Compound	System	Method	Remark	Result
polar Pca2₁ HfO₂ containing Mg on 6.25% of cation sites together with compensating O-site vacancies on 3.12% of O sites	(111) layer, -2% biaxial strain, one quasi-random Hf₃₀Mg₂O₆₂ structure, lowest polarization-inversion path found with no constraint on the path, 32 formula units	DFT-PBEsol	not checked against measurements	barrier height for polarization switching 17.3 meV per formula unit
polar Pca2₁ phase of Hf₀.₅Zr₀.₅O₂ with 6.25 cat.% Sc and 3.12 cat.% W	mechanically free, single SQS configuration Zr₁₅Hf₁₄Sc₂WO₆₄, uniform polarization flip, spacer layers turn polar and polar layers turn into spacers	r2SCAN+rVV10	not checked against measurements; another path to the same state is lower	barrier height for polarization switching 86.5 meV per formula unit
wz-GaN:Ca,Hf with 8.33% Ca and 8.33% Hf as percentages of all cation sites	(0001)-oriented film at -2% epitaxial strain, biaxial, one Ga₄₀Ca₄Hf₄N₄₈ special quasirandom structure, uniform switching through the hexagonal layered (h-BN-type) phase	DFT (LDA)	not checked against measurements	barrier height for polarization switching 540.5 meV per formula unit; energy of the switched state referenced to the as-built state, dopants staying on the same sites 13.6 meV per formula unit; c-axis spontaneous polarization, half the polarization change on switching 135.0 μC/cm²
wurtzite AlN with Ca on 16.7% of the cation sites and Ti on 16.7% of the cation sites	(0001) film at 0% biaxial strain, one quasi-random Al32Ca8Ti8N48 cell, lowest unconstrained path found for polarization reversal in 48 formula units	DFT (LDA)	not checked against measurements	barrier height for polarization switching 51.3 meV per formula unit